Computed values

tetragonal IrRh2Pt12 in I4/m
functional: OFR2
optical reflectance for 589 nm light: 78.46 %
refractive index n (λ = 589 nm): 2.069
optical extinction coefficient at a wavelength of 589 nm: 5.385
refractive index n (λ = 193 nm): 1.214
optical extinction coefficient at a wavelength of 193 nm: 1.318

tetragonal ordered Hf0.5Zr0.5Si in P4/mmm, +2% uniaxial deformation along [100]
functional: WC
electronic DOS in a window of about ±0.2 eV centered on the Fermi energy: 0.251 states/eV per atom
mean magnitude of the group velocity on the Fermi surface: 3.753 10⁵ m/s